Calculated properties

r2SCAN+rVV10 predicts that C$_{9}$H$_{13}$Cl$_{2}$CoNS$_{2}$ in P$\bar{1}$, #2 has a hole mass (at 11° from the normal to the ab plane) of 17 m_e.